Computed values

With r2SCAN, we obtain for a defect pair of silicon substituting for hafnium and silicon substituting for hafnium in monoclinic hafnium dioxide (total spin moment of 0 μB in the -2 charge state and 1 μB in the -3 charge state, with a metastable structure in the -2 charge state) (remark: a lower electronic state was found; one charge is never the lowest (negative U); the pair isn't bound at some charges; one vibration describes it poorly; one charge would lose its carrier to a band; such values missed their lab check) a Huang Rhys factor (charge -2, from the geometry of charge -3) of 36, an effective phonon energy (charge -2, along the -2/-3 configuration coordinate) of 46 meV and an effective phonon energy (charge -3, along the -2/-3 configuration coordinate) of 27 meV.
With r2SCAN, we obtain for a vacant aluminum site in rhombohedral perovskite lanthanum aluminum oxide (spin-polarized, total moment 0 μB at charge state -1 and 1 μB at charge state -2) (remark: one charge is never the lowest (negative U); the spin is unsure; one vibration describes it poorly; from an extrapolated curve; such values missed their lab check) a Huang Rhys factor (charge -1, from the geometry of charge -2) of 9.6 and a Huang Rhys factor (charge -2, from the geometry of charge -1) of 130.